DFT results

Compound	Symmetry	Case	Method	Remark	Result	lab value
ZrNbMn2 (110) surface	P4/mmm	6.5 Å slab	LDA	-	electronic density of states near the Fermi level (within about 0.2 eV) 1.172 states/eV per atom; spin polarization ratio near the Fermi energy -42.38 %; maximum local spin moment 1.815 Bohr magnetons	-
Cr3C2	Cmcm	Si substituting for C (6-fold site), 1 in 12	r2SCAN	doubtful	energy of substitution 3.9 eV	-
Ti3Zr2C2N3	C2/m	-	r2SCAN	-	a-axis lattice constant 10.43 angstrom; unit cell dimension b 3.142 angstrom; c-axis lattice parameter 7.684 angstrom; calculated density 5.963 g/cc; nearest-neighbor distance averaged over all atoms 2.157 angstrom; conventional unit cell angle β 119.9 °	-
PtCu4	I4/mmm	-	SevenNet-l3i5 (machine-learned potential)	doubtful: it relaxed to a cell whose proportions differ from the given one's by over 8%	volume 13 A^3/atom	-
stannite Cu2ZnSnSe4	-	Ir_Cu, sublattice concentration 1/8	r²SCAN+D3(BJ)-ATM	doubtful: the moment doesn't fit the electron count, so bands are partly filled on this k-mesh	total spin magnetic moment of the cell 0.981 Bohr magnetons; maximum local spin moment 0.481 Bohr magnetons	-
LaZrTe3	C2/m	-	LDA	-	electronic density of states near the Fermi level (within about 0.2 eV) 0.662 states/eV per atom	-
LaSi2TaO8	I-4	Si_i^×, 24-atom simulation cell	LDA	doubtful: a missing or small moment may come from starting with too little spin, or none	maximum local spin moment 0.001 Bohr magnetons	-
ZnVO3	Cmcm	(010) surface, 20.3 Å film	r2SCAN	-	valence band maximum below the vacuum level 5.7 eV	-
NaAgGa2Se4	I-4	-	r2SCAN	doubtful: the cell and its end members may not have kept one structure	ΔH_mix relative to AgGaSe2 (I-42d) and NaGaSe2 (I-42d) 13.40 meV per atom	-
Rb2LiTiCl6 (10-10) surface	P-3m1	18.1 Å slab	HSE06	-	maximum local spin moment 0.863 Bohr magnetons	-
Ag6Te2Se6BrCl	R3m	-	HSE06	-	calculated band gap 1.9 eV	-
Cs4CdFeF8	Cmmm	-	LDA	-	maximum local spin moment 3.772 Bohr magnetons	-
VRu2Si	P4/mmm	-	r2SCAN	-	a-axis lattice constant 4.164 angstrom; c-axis lattice parameter 2.961 angstrom	-
Zr2ZnN	P63/mmc	-	rMS-RPBEl	-	electronic density of states near the Fermi level (within about 0.4 eV) 0.510 states/eV per atom	-
TiMoTaC3	C2/m	-	MACE-MPA-0 (machine-learned potential)	-	volume 11 A^3/atom	-
Fe2PtNi4	Cm	(010) surface, 6.4 Å film	r2SCAN	-	work function Φ 4.3 eV	-
Ti2Ta	P21/m	Ag substituting for Ti (site 1 of 8), 1 in 32	PBEsol	-	electronic density of states near the Fermi level (within about 0.4 eV) 1.536 states/eV per atom	-
pyrite-type GeN2	Pa-3	Se substituting for N, 1 in 16	HSE06	doubtful: it includes the strain energy of another functional's geometry	energy of substitution 6.8 eV	-
Sc2Pd2Sn (100) surface	P4/mbm	3.7 Å slab	rev-vdW-DF2	doubtful: it includes the strain energy of another functional's geometry	E_surf 1.5 J/m2	-
B20 RuGe	P213	Cl substituting for Ge, 12.5% Cl	r2SCAN	-	a-axis lattice constant 4.895 angstrom; ⟨d⟩ from the doped site to its 13 NNs 2.865 angstrom; ΔV_atom/V_atom 2.559 %	-
InGa5Al2As8	R3m	V_As^× (site 5 of 8), 48-atom simulation cell	r²SCAN+D3(BJ)-ATM	doubtful	total spin magnetic moment of the cell 0.995 Bohr magnetons	-
A15 V3Al	-	Nb_Al, dopant: Nb, 12.5%	r2SCAN	-	a-axis lattice constant 4.793 angstrom; ⟨d⟩ from the doped site to its 12 NNs 2.717 angstrom; ΔV_atom/V_atom 0.656 %	-
ZnO2	Pa-3	(001) surface, 7.3 Å film	PBEsol	-	E_surf 0.7 J/m2	-
Hf2TiTe6	C2/m	-	r2SCAN	-	calculated band gap 0.0 eV	-
Mo5S7SeTe2	Cm	sheet, 2 layers	rVV10	-	cleavage energy 0.5 J/m2	-
Pt2Sn3	R-3c	(10-11) surface, 5.6 Å film	r2SCAN	-	work function Φ 4.6 eV	-
Pt2Cu2Al	R-3m	Fe_Pt, sublattice concentration 1/14	PBEsol	-	energy of substitution 0.0 eV	-
Hf2AlB6 (10-10) surface	P6/mmm	4.6 Å slab	mBEEF	doubtful: it includes the strain energy of another functional's geometry	E_surf 3.3 J/m2	-
Hf4InC2Sb	-	slab model of the (11-20) surface, ≈8-Å-thick layer, indices in the ordered crystal's lattice basis	PBEsol	-	electronic density of states near the Fermi level (within about 0.2 eV) 0.538 states/eV per atom	-
CaLaAuSn	F-43m	Ca_Sn^×, 32-atom simulation cell	r2SCAN	-	average displacement of first-nearest-neighbor atoms away from the defect site 0.163 angstrom; largest atomic shift in the host crystal 0.573 angstrom	-
BaSO4	Pnma	-	r²SCAN+D3(BJ)	-	formation energy per atom -2.5 eV per atom	formation enthalpy -1473.2 kJ/mol (298 K)
Ag2Al3	R-3m	-	PET-MAD-S 1.6 (machine-learned potential)	-	volume 16 A^3/atom	-